First-principles data

Cl6 Hg1 K1 Sc1 (space group P-31c) / r2SCAN+rVV10 shifted to the HSE06 gap / n∞: 1.79 / ε∞: 3.20 / refractive index at a wavelength of 589 nm: 1.83 / long-wavelength birefringence: 0.044 / birefringence at a wavelength of 589 nm: 0.054 / Abbe coefficient: 25
La3Ag2Zn7 (space group R-3m) / r2SCAN / plasma frequency: 3.56 eV / rms Fermi velocity ⟨v_F²⟩^(1/2): 4.17 ×10⁵ m/s / bulk resistivity × electron mean free path: 17.1 ×10⁻¹⁶ Ω m² / minimum plasma frequency: 3.44 eV / largest intraband plasma frequency: 3.63 eV / best-axis ρλ: 16.7 ×10⁻¹⁶ Ω m²
Rb3TcH8 (space group I-42m) / r2SCAN / 4p-projected electron count per Rb site in the occupied bands: 6.0 / Rb 4p-band center vs. VBM (occupied states): -11.89 eV / 4d-projected electron count per Tc site in the occupied bands: 6.3 / Tc 4d-band center vs. VBM (occupied states): -2.48 eV / 1s-projected electron count per H site in the occupied bands: 1.3 / H 1s-band center vs. VBM (occupied states): -3.31 eV
Ga2 Ni5 Si1 (space group I4/mmm) / r2SCAN / Ni–Ni nearest-neighbor distance: 2.45 Å / dNN(Ni–Si): 2.45 Å / dNN(Ni–Ga): 2.47 Å
H1 Se2 Y1 (space group Pmn2_1) / r2SCAN+rVV10 shifted to the HSE06 gap / n∞: 2.30 / ε∞: 5.30 / refractive index at a wavelength of 589 nm: 2.45 / long-wavelength birefringence: 0.190 / birefringence at a wavelength of 589 nm: 0.272 / lowest photon energy with direct absorption coefficient α_dir ≥ 1 μm⁻¹: 3.19 eV
N1 Si1 Ta3 (space group Cmcm) / r2SCAN / Vzz(Si): 1.20 ×10²¹ V/m² / Si quadrupolar asymmetry parameter ηQ: 0.01 / Vzz(N): -1.92 ×10²¹ V/m² / N quadrupolar asymmetry parameter ηQ: 0.76 / N NQCC (absolute value): 0.950 MHz / N NQR frequency ν_NQR (highest line): 0.894 MHz
Br4 Cs2 I2 Tc1 (space group I4/mmm) / r2SCAN+rVV10 / average technetium spin moment with its induced spin polarisation included: 3 Bohr magnetons
Au1 Gd1 O1 Se1 (space group Cmme) / r2SCAN shifted to the HSE06 gap / computed onset–gap separation (E_onset − E_gap): 0.57 eV / lowest photon energy with direct absorption coefficient α_dir ≥ 10 μm⁻¹: 2.30 eV / α_dir(589 nm): 3.3 per μm / theoretical maximum power conversion efficiency of a 0.5 μm thick solar cell from direct absorption: 20.0 %